First-principles data

Compound; Theory; Remark; Electronic contribution to the out-of-plane dielectric constant at a thin slab's midplane
silicon (100) surface in the 2×1 reconstruction with one bromine atom bonded to each dimer atom; r2SCAN on r2SCAN+rVV10 geometries; -; 11.3
fluorinated hexagonal La2O3(0001), with 15.0 F per nm²; r2SCAN on r2SCAN+rVV10 geometries; "one of several forms of this termination; the surface is metastable, as it has a lower form"; 4.2
pristine monoclinic ZrO₂(1̄11); r2SCAN on r2SCAN+rVV10 geometries; -; 4.9
fluorinated bixbyite In₂O₃(111) slab with 3.4 bridge-site F atoms per nm² of surface; r2SCAN on r2SCAN+rVV10 geometries; -; 4.4
bare tetragonal SrTiO3(001), TiO2-ended; r2SCAN on r2SCAN+rVV10 geometries; the real surface's full reconstruction is left out; 5.1